rhombohedral SnHg<sub>4</sub>SeTe<sub>4</sub> (R3m) was studied in DFT (PBEsol), where its E<sub>f</sub> equals -0.12 eV atom⁻¹.